Computed values

HoRhO3 [Pnma] / r2SCAN / formation energy: -2.48 eV atom⁻¹
LuMg2Cr3S8 [R-3m, rhombohedral] / r2SCAN / formation energy: -1.45 eV atom⁻¹
YAsO3 [P21/m, monoclinic] / r2SCAN / formation energy: -2.57 eV atom⁻¹
Ti2NiAl [I4/mmm, tetragonal] / r2SCAN / formation energy: -0.44 eV atom⁻¹
GaAlTe2Se [Cc, monoclinic] / HSE06 / formation energy: -0.61 eV atom⁻¹
Sr15PbCo8Nb8O48 [F-43m, cubic] / r²SCAN+U / formation energy: -2.74 eV atom⁻¹
Pb3Mo15Se19 [P21/m, monoclinic] / r2SCAN / formation energy: -0.60 eV atom⁻¹
V2Ru [I4/mmm] / r²SCAN+rVV10 / formation energy: -0.37 eV atom⁻¹